gas-phase GaCl⁺ production via e⁻ + GaCl(OH2) → GaCl⁺ + H2O + 2e⁻ by CCSD(T)//ωB97X-D3(BJ) (remark: not checked against measurements) → Eth (thermochemical, 0 K) 10.20 eV